First-principles data

tetragonal Sm2Zr2O5SeS in I4mm, no. 107; r²SCAN; bulk modulus B: 128 GPa
V28O43 in P2; r²SCAN; bulk modulus B: 153 GPa